At the derived from HSE06 and from a hydrogen-like model (on r2SCAN's band mass) level, a Be-for-Al substitution (BeAl) in α-silver aluminate shows a distance of the dopant's acceptor level from the nearer band edge of 0.15 eV. According to derived from HSE06, and from the study of a defect (r2SCAN, against HSE06's band edges, with one trapped carrier's self-interaction removed), a Be-for-Al substitution (BeAl) in orthorhombic AlO5ScTi in Pnma has a distance of the dopant's acceptor level from the nearer band edge of 1.98 eV. At the derived from HSE06, and from the study of a defect (r2SCAN, against HSE06's band edges, with one trapped carrier's self-interaction removed) level, a Li-for-Zn substitution (LiZn) in orthorhombic K2MgO7Zn5 in Pmn2_1 shows a distance of the dopant's acceptor level from the nearer band edge of 0.82 eV. At the derived from HSE06, and from the study of a defect (r2SCAN+rVV10, against HSE06's band edges, with one trapped carrier's self-interaction removed) level, Sn on Sb's site in Cs2Sb2TeSe3 in P-1 shows a distance of the dopant's acceptor level from the nearer band edge of 0.91 eV. According to derived from HSE06, and from the study of a defect (r2SCAN, against HSE06's band edges, with one trapped carrier's self-interaction removed), a Be-for-Al substitution (BeAl) in orthorhombic AlNOZn in Pca2_1 has a distance of the dopant's acceptor level from the nearer band edge of 1.37 eV. According to derived from HSE06, and from the study of a defect (r2SCAN, against HSE06's band edges), a B-for-Si substitution (BSi) in monoclinic GeN8Si5Sr in Cm has a distance of the dopant's acceptor level from the nearer band edge of 1.54 eV. According to derived from HSE06 and from a hydrogen-like model (on r2SCAN's band mass), a Mg-for-Sc substitution (MgSc) in rhombohedral IrS3Sc in R-3 has a distance of the dopant's acceptor level from the nearer band edge of 0.03 eV. According to derived from HSE06, and from the study of a defect (r2SCAN, against HSE06's band edges), a Na-for-Sr substitution (NaSr) in monoclinic AlBiO6Sr2 in P2_1/c has a distance of the dopant's acceptor level from the nearer band edge of 0.66 eV. According to derived from HSE06, and from the study of a defect (r2SCAN, against HSE06's band edges), a Na-for-Sr substitution (NaSr) in monoclinic BiInO6Sr2 in P2_1/c has a distance of the dopant's acceptor level from the nearer band edge of 0.72 eV. According to derived from HSE06, and from the study of a defect (r2SCAN, against HSE06's band edges), Na on Mg's site in Mg17AlTe18 in P2/m has a distance of the dopant's acceptor level from the nearer band edge of 1.02 eV. According to derived from HSE06, and from the study of a defect (r2SCAN, against HSE06's band edges, with one trapped carrier's self-interaction removed), a B-for-Si substitution (BSi) in 24R-silicon carbide has a distance of the dopant's acceptor level from the nearer band edge of 0.40 eV. According to derived from HSE06, and from the study of a defect (r2SCAN+rVV10, against HSE06's band edges, with one trapped carrier's self-interaction removed), a Li-for-Zn substitution (LiZn) in monoclinic K3NaO14Zn12 in Pm has a distance of the dopant's acceptor level from the nearer band edge of 0.56 eV. According to derived from HSE06, and from the study of a defect (r2SCAN, against HSE06's band edges, with one trapped carrier's self-interaction removed), a Li-for-Zn substitution (LiZn) in triclinic AgGaS5Zn3 in P1 has a distance of the dopant's acceptor level from the nearer band edge of 0.36 eV. At the derived from HSE06, and from the study of a defect (r2SCAN, against HSE06's band edges, with one trapped carrier's self-interaction removed) level, a Na-for-Zn substitution (NaZn) in triclinic AsCs8LiS16Zn10 in P1 shows a distance of the dopant's acceptor level from the nearer band edge of 1.17 eV. At the derived from HSE06, and from the study of a defect (r2SCAN, against HSE06's band edges) level, a Be-for-B substitution (BeB) in monoclinic SrB5C2N2H3 in Pc shows a distance of the dopant's acceptor level from the nearer band edge of 1.11 eV. At the derived from HSE06, and from the study of a defect (r2SCAN, against HSE06's band edges, with one trapped carrier's self-interaction removed) level, a Li-for-Mg substitution (LiMg) in orthorhombic B2Mg3N4 in Ccce shows a distance of the dopant's acceptor level from the nearer band edge of 1.45 eV. According to derived from HSE06, and from the study of a defect (r2SCAN, against HSE06's band edges, with one trapped carrier's self-interaction removed), a Sb-for-Te substitution (SbTe) in monoclinic CuNbORb2Te3 in P2_1/c has a distance of the dopant's acceptor level from the nearer band edge of 0.81 eV. At the derived from HSE06, and from the study of a defect (r2SCAN, against HSE06's band edges, with one trapped carrier's self-interaction removed) level, Zr on Ta's site in Ta2O5 in Pnma shows a distance of the dopant's acceptor level from the nearer band edge of 1.06 eV.